Calculated properties

Calculations on HfPd9Al2 [P4/mmm] with r²SCAN yield an elastic constant C11 of 234 GPa, an elastic constant C12 of 157 GPa, an elastic constant C13 of 162 GPa, an elastic constant C33 of 226 GPa, an elastic constant C44 of 101 GPa and an elastic constant C66 of 93.5 GPa.